Zr2Nb2C3 (C2/m), (001) surface
functional: r2SCAN+rVV10
work function: 3.68 eV